First-principles data

- Li₃VS₄ (#215): r2SCAN+rVV10 occupation n_3d per V atom 3.8, vanadium 3d band centre (filled states only, valence band top at zero) -2.06 eV, occupation n_3p per S atom 4.8, sulfur 3p band centre (filled states only, valence band top at zero) -1.53 eV
- ZrNb₂Sb (#63): r2SCAN meta-GGA V/N 20 Å³/atom
- PdPt₆Ag (#38): r2SCAN meta-GGA occupation n_4d per Pd atom 9.3, normalized first moment of the occupied Pd 4d projected density of states about EF -2.58 eV, occupation n_5d per Pt atom 9.0, normalized first moment of the occupied Pt 5d projected density of states about EF -3.13 eV, occupation n_4d per Ag atom 9.8, normalized first moment of the occupied Ag 4d projected density of states about EF -4.26 eV
- NiV₂Te₆ (#12): r2SCAN+rVV10 second-order elastic constant C44 13.4 GPa, second-order elastic constant C55 12.6 GPa, second-order elastic constant C66 11.7 GPa, second-order elastic constant C15 5.7 GPa, second-order elastic constant C25 2.6 GPa, second-order elastic constant C35 3.3 GPa